DFT results

With rVV10, we obtain for a neutral missing C atom (next to 3 Si) in ordered Ge₀.₅Si₀.₅C [P6̄m2] (36 atoms per supercell) (remark: doubtful) a total spin magnetic moment of the cell of 0.222 Bohr magnetons and a maximum local spin moment of 0.011 Bohr magnetons. With GGA-PBEsol, we obtain for the (010) surface of GaAl2Bi3 [Imm2] (6.7 Å film) a γ_surf of 0.5 J/m². With r²SCAN, we obtain for the (100) surface of O'3-NaNiO2 [C2/m] (7.5 Å film) a magnetic moment of 0.2 μB/atom. With PBEsol+D3(BJ), we obtain for the (010) Zn₃S₂Se surface [Imm2] (d_slab = 17.3 Å) (remark: doubtful: it includes the strain energy of another functional's geometry) a γ_surf of 0.8 J/m².